First-principles data

| crystal | symmetry | system | functional | remark | result |
|---|---|---|---|---|---|
| HF$_2$⁻-induced splitting of Ti(OH)$_3$-OTi(OH)$_3$ (TiO$_2$ model cluster) at its Ti–O bond under aqueous conditions | - | extra explicit waters: 2, etchant: 1 M, path: new group binds to the metal first | ωB97M-V/C-PCM//B3LYP-D4 | this method missed its lab check; the metal has fewer neighbors than in many solids, so may react far more easily than its film; the metal may hold too few waters; ωB97M-V's barriers on metals are below measured ones; forms with a further bridge, which can be much lower, were left out | effective activation Gibbs energy at 25 °C (maximum rise above the lowest preceding minimum, reactants included) 45.3 kJ mol⁻¹; lg(k/s⁻¹) per bond from Eyring theory at 25 °C and c(etchant) = 1 mol/L 4.9 |
| Ga-Zn-O in the amorphous phase (Ga:Zn at. ratio 5:1) | - | O atom (bonded to 3 Ga; 3.29 Å from the defect) at an O vacancy with one H 3.9 Å away (charge -1; as H on metal; the missing O was bonded to 2 Ga and 2 Zn; the metals nearest to the vacant site are Ga at 1.4 Å, Ga at 1.7 Å, Ga at 2.1 Å, Ga at 3.0 Å and Ga at 3.6 Å) | r2SCAN | not checked against measurements; a learned potential made the glass; metals trap two of the electrons; without the cell's charged background, about 0.2 eV higher per unit of positive charge; with the core hole its sign may differ | initial-state O 1s core-level binding energy shift relative to the O average in the defect-free film 0.50 eV; O 1s binding energy shift in the initial-state approximation, relative to the same atom without the defect 0.33 eV |
| (101) face of alpha-cristobalite SiO$_2$ carrying 4.9 hydroxyls per square nanometre as single silanols | - | C atom (in C9H17N2O3Zr; bonded to H, 2 C and Zr; one of 5 alike) of the adsorbed product of the step O-Zr(C5H5)(NMe2)2* + O3 → O-Zr(C5H5)(NMe2)(NMeCH2-OOOH)* (earlier: ZrCp(NMe2)3 binds at O-H and loses NMe2 as HNMe2), surface concentration Γ = 0.61 nm⁻² | HSE06 ΔSCF on r2SCAN+rVV10 geometries | not checked against measurements; the product may have lower forms | core-level shift of C 1s relative to C bonded to H, 2 C and Zr in gaseous ZrCp(NMe2)3 0.36 eV |
| Ge4SeS3 | P-1 | Mo on Ge's site, an ordered alloy, on the 2i site with 3 S neighbours at a mean 2.44 Å | HSE06 | - | luminescence band width at 300 K for capture of an electron by the defect with charge +1 0.27 eV |
| gaseous Sb(NHMe)3 | - | name: tris(methylamido)antimony | ωB97X-D3(BJ) | - | zero-point vibrational energy 4.428 eV |
| monoclinic HfO$_2$ | P2$_1$/c | complex formed by an oxygen monovacancy and titanium replacing hafnium (V$_\text{O}$–Ti$_\text{Hf}$), on O bonded to 3 Hf at 2.08 Å on average, magnetization 0 μB per cell at charge +2 and 1 μB per cell at charge +1 | DD-r2SCAN | such values missed their lab check | luminescence band width at 0 K for capture of an electron by the defect with charge +2 0.58 eV |
| Mo$_2$C | Pbcn | ζ-Fe$_2$N prototype, lattice axes ordered a < c < b, tensile loading along [010], transverse and shear stresses relaxed | PBEsol | the same calculation in r2SCAN missed its lab check; the functionals may not fail in the same way; in r2SCAN an instability sets in before the peak | ideal tensile strength (first maximum of the true stress) 38.4 GPa |
| Al(acac)Cl adsorbed on Al-terminated Ni2Al3(10-11) | - | acac: acetylacetonate | rev-vdW-DF2 | - | net atoms-in-molecules (AIM) charge of the adsorbate -1.82 e; adsorbate-induced work function change, one adsorbate per 1.21 nm² 0.34 eV; upper end of the adsorbate's harmonic vibrational spectrum 3060 1/cm |
| gaseous HfCl(OH)2 | - | name: chlorodihydroxohafnium | binary-encounter-Bethe (BEB) theory on G0W0 levels//ωB97X-D3(BJ) | not checked against measurements | peak total electron-impact ionisation cross-section 12.4 Å²; electron energy at the ionization cross section maximum 74 eV |
| (CH3)2NNH2/Ir(111) with 3.1 acac nm⁻² preadsorbed | - | 1.61 nm² cell, acac: acetylacetonate | rev-vdW-DF2 | the layer has a lower arrangement that the search missed; the search may have missed a lower arrangement of the layer | net atoms-in-molecules (AIM) charge of the adsorbate 0.01 e; change in work function due to adsorption -0.08 eV; upper end of the adsorbate's harmonic vibrational spectrum 3361 1/cm |
| antiparallel bilayer of CdI$_2$-structured ZnCl$_2$ atop GaS in the AbbA BaC stacking order | - | site order bottom to top, uppercase = anion, coherently strained layers | HSE06-D3(BJ) on r2SCAN+rVV10 geometries | not checked against measurements | electrostatic potential step Δφ across the slab (vacuum above minus below) 68.1 mV |
| monoclinic ZrO2 | P21/c | Se on O's site, on the O site with 3 Zr neighbours at a mean 2.09 Å, net spin 0 μB at charge +4 and 1 μB at charge +3, in a metastable form at charge +4 | HSE06 | it has rearranged away from the named sites; one charge is never the lowest (negative U) | mass-weighted structural difference ΔQ = (Σ m$_i$ ΔR_i²)^½ between charge states +4 and +3 4.51 amu^½ Å; largest single-atom relaxation between charge states +4 and +3 0.45 angstrom |
| the gas-phase protolysis Mo(OH)Cl4 + H2O → Mo(OH)2Cl3 + HCl | - | - | transition-state theory with Eckart tunneling on CCSD(T)//ωB97X-D3(BJ) | the same calculation in ωB97M-V missed its lab check on rates; its basis overbinds saddles with such heavy atoms, so the barrier is probably too low | log₁₀ of the second-order rate constant (cm³ molecule⁻¹ s⁻¹) in the infinite-pressure limit at 100 °C -15.8; log₁₀ of the second-order rate constant (cm³ molecule⁻¹ s⁻¹) in the infinite-pressure limit at 200 °C -15.4; log₁₀ of the second-order rate constant (cm³ molecule⁻¹ s⁻¹) in the infinite-pressure limit at 300 °C -15.1; log₁₀ of the second-order rate constant (cm³ molecule⁻¹ s⁻¹) in the infinite-pressure limit at 400 °C -14.9 |
| Hf$_{0.25}$Zr$_{0.75}$O$_2$:Ti (Pca2₁, Ti on 6.25% of cation sites) | - | zero stress, single Zr$_{23}$Hf$_7$Ti$_2$O$_{64}$ SQS cell, homogeneous polarization switching with polar and spacer layers interchanged | r2SCAN+rVV10 | this method missed its lab check; another path to the same state is lower; real films switch at far lower fields | intrinsic switching field from the maximum slope of the energy path, forward 13.2 MV/cm; intrinsic coercive field from max. dE/dP along the path, backward switching 13.4 MV/cm |
| CoSi$_2$ | - | [11-2]-oriented open step edge on the (111) face, CaF2 structure type, without reconstruction, one-layer-tall step | PBEsol | not checked against measurements; not resolved from the numerical error | step-step interaction coefficient A (energy per unit length A/w², terrace width w) 411 meV Å |
| gas-phase reaction MoF$_5$I + HI → MoF$_4$I$_2$ + HF | - | - | ωB97M-V//ωB97X-D3(BJ) | - | Eckart κ(T) for the highest transition state at T = 100 °C 1.5; Eckart κ(T) for the highest transition state at T = 200 °C 1.3; Eckart κ(T) for the highest transition state at T = 300 °C 1.2; Eckart κ(T) for the highest transition state at T = 400 °C 1.1 |
| gaseous Ru(NMe2) | - | name: (dimethylamido)ruthenium | G0W0@ωB97X-D3(BJ)//ωB97X-D3(BJ) | not checked against measurements | vertical ionization energy from occupied level 13 (counted from the HOMO, degenerate levels as one) 15.0 eV; vertical ionization energy from occupied level 14 (counted from the HOMO, degenerate levels as one) 15.3 eV; vertical ionization energy from occupied level 15 (counted from the HOMO, degenerate levels as one) 19.4 eV; vertical ionization energy from occupied level 16 (counted from the HOMO, degenerate levels as one) 22.4 eV; vertical ionization energy from occupied level 17 (counted from the HOMO, degenerate levels as one) 26.7 eV |
| MoN | Pnma | Zn migration by the vacancy mechanism, on Mo's site, paired with a vacancy of Mo, axes b < c < a, rich limits set by the pure elements or spontaneous vacancies, ignoring other compounds | PBEsol on r2SCAN geometries | the same calculation in r2SCAN missed its lab check; the perfect host can distort, which makes this less sure; a structure wasn't relaxed in its final electronic state; diffusion in real samples may be far faster | activation energy of diffusion with equilibrium vacancies, Mo-rich 4.16 eV; activation energy of diffusion with equilibrium vacancies, N-rich 3.09 eV |
| GaMe3 adsorbed on fluorinated hexagonal La2O3(0001), with 15.0 F per nm² | - | molecular adsorbate, areal density 0.83 nm⁻² | r2SCAN+rVV10 | one of several forms of this termination; the surface is metastable, as it has a lower form | shortest bond length between an C atom of the adsorbate and an La atom of the surface 2.99 angstrom; shortest bond length between an Ga atom of the adsorbate and an F atom of the surface 2.13 angstrom; largest change in Ga-C bond length on adsorption 0.042 angstrom |
| a-Na$_2$Si$_2$O$_5$ | - | one triplet O2 molecule, at the bottleneck of one simulation cell, centered 0.59 Å from the nearest atom of the unperturbed glass, shortest guest–host contact O···O 2.21 Å | rev-vdW-DF2 on r2SCAN+rVV10 geometries | not checked against measurements; a learned potential made the glass; bonds of the glass change; the search can miss sites where the gas takes an electron or reacts; a lower path may be missing | activation energy for permeation, from the gas phase to the top of the easiest path through the glass 1.33 eV; diffusion activation energy E$_D$ (maximum along the most favourable pathway through the glass, measured from the most stable site) 1.12 eV |
| 2H-WSe2 (P63/mmc) with O on 2.08% of the Se sites (6.7×10²⁰ cm⁻³) | - | bulk layered crystal, periodic array of neutral dopants, at the undoped r2SCAN+rVV10 lattice, no spin-orbit coupling | LAK on r2SCAN+rVV10 geometries | not checked against measurements | v$_{doped}$/v$_{undoped}$ (conduction band velocity, supercell folding corrected, at the filling level for one electron per dopant) 0.96; Bloch spectral weight of the unfolded CB where E$_F$ would lie if each dopant donated one electron 92 %; O-derived fraction of the conduction band (CB) at the nominal Fermi level for one electron per impurity 0.2 %; projected weight of the undoped conduction band on the atom to be replaced, at the level one electron per dopant would reach 0.5 % |
| hydroxylated α-Al2O3(0001), with 15.3 bridging OH per nm² | - | reaction OH* + H2O2 → OOH* + H2O (surface group's replacement), 1.37 nm² cell | r2SCAN+rVV10 | not checked against measurements | initial-state adsorption energy ΔE$_{ads}$ (negative if energetically favourable) -0.82 eV; overall reaction energy at the most favourable site found (isolated reactants → isolated products) -0.36 eV |
| gaseous [ZnF2]2 | - | name: zinc difluoride dimer | r2SCAN-D4//ωB97X-D3(BJ) | not checked against measurements; this method's vertical and adiabatic electronic energies are in an impossible order, so at least one is poor | adiabatic ionization potential with rearrangement of the cation 12.43 eV |
| a free-standing (101) film of 6 cation layers cut from anatase (I41/amd) TiO2 | - | 2×1 cell, bare, doped with 2 Dy for Ti and 1 O vacancy per 39 Å² cell, dopants in the outermost cation layer | r2SCAN+rVV10 | not checked against measurements; the k-mesh can miss a band edge; 4f levels left out | vacuum level on the side nearer the dopants minus the valence band edge energy 6.46 eV; ionisation energy of the far face 7.69 eV; dopant-side electron affinity 3.82 eV; electron affinity (EA) at the face farther from the dopants 5.05 eV; theoretical energy band gap (counting any surface states) 2.64 eV |
| gaseous Mo(cod) | - | name: (1,5-cyclooctadiene)molybdenum | G0W0@ωB97X-D3(BJ)//ωB97X-D3(BJ) | not checked against measurements | vertical ionization energy from occupied level 1 (counted from the HOMO, degenerate levels as one) 6.4 eV; vertical ionization energy from occupied level 2 (counted from the HOMO, degenerate levels as one) 6.9 eV; vertical ionization energy from occupied level 3 (counted from the HOMO, degenerate levels as one) 7.0 eV; vertical ionization energy from occupied level 4 (counted from the HOMO, degenerate levels as one) 7.1 eV; vertical ionization energy from occupied level 5 (counted from the HOMO, degenerate levels as one) 7.5 eV; vertical ionization energy from occupied level 6 (counted from the HOMO, degenerate levels as one) 8.7 eV |
| the reaction SiHCl3* → SiCl3* + H* on Si-terminated Mo3Si(110) precovered with 11.8 N per nm² | - | 1.35 nm² cell | harmonic transition-state theory on r2SCAN+rVV10//rev-vdW-DF2 | the same calculation in rev-vdW-DF2 missed its lab check on clean surfaces' barriers; the surface itself rearranges; the layer rearranges into a lower form than its reference; the layer has a lower arrangement that the search missed; counts from the reactant's rearranged layer; may include a further rebuilding of the surface | base-10 logarithm of the forward reaction rate constant in s⁻¹ at 200 °C 6.7; base-10 logarithm of the forward reaction rate constant in s⁻¹ at 300 °C 7.6; base-10 logarithm of the forward reaction rate constant in s⁻¹ at 400 °C 8.3 |
| 4H-SiC | - | complex formed by interstitial nitrogen and sulfur replacing carbon (N$_\text{i}$–S$_\text{C}$), 4H polytype, charge 0, spin 1/2, on the hexagonal site of C, about C1 symmetry, nucleus: C with 4 Si at 1.84 to 1.90 Å, 1.88 Å from the atom with the most spin | r2SCAN on HSE06 geometries | this charge is never the stable one | N↑ − N↓ in the atom's Voronoi cell 0.042 electrons |
| H-covered InN(000-1) | - | reaction GaCl(g) → GaCl* (adsorption of a growth species), H on three top atoms in four, 1.30 nm² cell | RPBE//r2SCAN+rVV10 | not checked against measurements | E$_{ad}$ (< 0 for a bound adsorbate) -0.81 eV |
| amorphous InGaZnO_x (In/Ga/Zn molar ratio 2/3/1) | - | O atom (bonded to 1 In and 2 Ga; 3.40 Å from the defect) at an O vacancy (charge 0; the missing O was bonded to 1 In and 2 Ga; nearest metals Ga at 1.6 Å, In at 1.7 Å, Ga at 2.8 Å, Ga at 3.2 Å and Ga at 3.6 Å) | r2SCAN | such values missed their lab check; a learned potential made the glass; includes a lasting rearrangement of the glass | NQCC C_Q for ¹⁷O 4.30 MHz; quadrupolar asymmetry parameter η$_Q$ 0.54 |
| amorphous In-Ga-Zn oxide (In:Ga:Zn = 4:1:1) | - | O atom (of those within 4 Å) whose 1s level changes most at an O vacancy holding one H (charge +1) | r2SCAN ΔSCF | not checked against measurements; a learned potential made the glass; some sites include a lasting rearrangement of the glass | 1σ spread of the O 1s core-level binding-energy shift over 21 sites 0.39 eV |
| Ho-doped monoclinic Hf$_{0.5}$Zr$_{0.5}$O$_2$ (P21/c) with Ho on 18.8% of cation sites and charge-compensating vacancies on 4.69% of O sites | - | no applied stress, one SQS realization with cell contents Hf$_{13}$Zr$_{13}$Ho$_6$O$_{61}$ | LDA | - | mean static dielectric constant at fixed strain 17.5; smallest principal component of the clamped static dielectric tensor 15.5; middle principal static relative permittivity at fixed strain 18.0; ε$_{max}$^S (static, largest principal value) 19.1 |
| amorphous InGaZnO_x (In/Ga/Zn molar ratio 2/1/1) | - | O atom (bonded to 1 In, 1 Ga and 2 Zn; 2.90 Å from the defect) at interstitial H (charge -1; as H on metal; nearest metals In at 1.8 Å, In at 1.9 Å, Zn at 2.7 Å, Zn at 3.0 Å and In at 3.2 Å) | r2SCAN | such values missed their lab check; a learned potential made the glass; usually not the lowest form at this charge | NQCC C_Q for ¹⁷O 3.64 MHz; quadrupolar asymmetry parameter η$_Q$ 0.56 |